Calculated properties

Li2ScGaCl6 (space group No. 146) by r2SCAN + SOC → spin-splitting energy ΔE (VB) 1 meV, conduction-band spin splitting Δc 10 meV
hexagonal KLiSO4 by r2SCAN + SOC → spin-splitting energy ΔE (VB) 12 meV, conduction-band spin splitting Δc 0.00 meV
TiP2S6 (space group No. 84) by r2SCAN + SOC → spin-splitting energy ΔE (VB) 0.00 meV, α (VB spin splitting) 0.00 eV Å, conduction-band spin splitting Δc 0.00 meV, CB spin-splitting coefficient α 0.00 eV Å
BaSrSnSe4 (space group No. 40) by r2SCAN + SOC → spin-splitting energy ΔE (VB) 0.00 meV, conduction-band spin splitting Δc 0.00 meV
C14H11NO2 (space group No. 2) by r2SCAN + SOC → spin-splitting energy ΔE (VB) 0.00 meV, α (VB spin splitting) 0.00 eV Å, conduction-band spin splitting Δc 0.00 meV, CB spin-splitting coefficient α 0.00 eV Å
CdC2O4·3H2O (space group P-1) by r2SCAN + SOC → spin-splitting energy ΔE (VB) 0.00 meV, α (VB spin splitting) 0.00 eV Å, conduction-band spin splitting Δc 0.00 meV, CB spin-splitting coefficient α 0.00 eV Å
CsAlP2Se2S5 (space group No. 5) by r2SCAN + SOC → spin-splitting energy ΔE (VB) 50 meV, conduction-band spin splitting Δc 0.00 meV, CB spin-splitting coefficient α 0.05 eV Å
MgHg(SeO4)2 (space group No. 12) by r2SCAN + SOC → spin-splitting energy ΔE (VB) 0.00 meV, α (VB spin splitting) 0.00 eV Å, conduction-band spin splitting Δc 0.00 meV, CB spin-splitting coefficient α 0.00 eV Å
C14N4Cl4F6 (space group No. 2) by r2SCAN + SOC → spin-splitting energy ΔE (VB) 0.00 meV, α (VB spin splitting) 0.00 eV Å, conduction-band spin splitting Δc 0.00 meV, CB spin-splitting coefficient α 0.00 eV Å
LaY3O6 (space group No. 206) by r2SCAN + SOC → spin-splitting energy ΔE (VB) 0.00 meV, α (VB spin splitting) 0.00 eV Å, conduction-band spin splitting Δc 0.00 meV, CB spin-splitting coefficient α 0.00 eV Å
Cs2TiI5Br (space group No. 107) by r2SCAN + SOC → spin-splitting energy ΔE (VB) 0.00 meV, α (VB spin splitting) 0.06 eV Å, conduction-band spin splitting Δc 0.00 meV
GaC3NH12 (space group No. 160) by r2SCAN + SOC → spin-splitting energy ΔE (VB) 0.00 meV, α (VB spin splitting) 0.06 eV Å, conduction-band spin splitting Δc 0.00 meV
PaZrN3 (space group No. 12) by r2SCAN + SOC → spin-splitting energy ΔE (VB) 0.00 meV, α (VB spin splitting) 0.00 eV Å, conduction-band spin splitting Δc 0.00 meV, CB spin-splitting coefficient α 0.00 eV Å
CdP2 (space group No. 98) by r2SCAN + SOC → spin-splitting energy ΔE (VB) 11 meV, conduction-band spin splitting Δc 0.00 meV
C28H18N6O10Zn2 (space group No. 2) by r2SCAN + SOC → spin-splitting energy ΔE (VB) 0.00 meV, α (VB spin splitting) 0.00 eV Å, conduction-band spin splitting Δc 0.00 meV, CB spin-splitting coefficient α 0.00 eV Å
KLi2RhF6 (space group No. 15) by r2SCAN + SOC → spin-splitting energy ΔE (VB) 0.00 meV, α (VB spin splitting) 0.00 eV Å, conduction-band spin splitting Δc 0.00 meV, CB spin-splitting coefficient α 0.00 eV Å